Calculated properties

1. interstitial H in amorphous InGaZnO4 (cooling rate of 270 × 10¹² K/s): HSE06 (remark: a learned potential made the glass; the activation energy is too high, to judge by measurements) σ(E_m) for long-range migration from the deepest site, over samples, q = +1 0.15 eV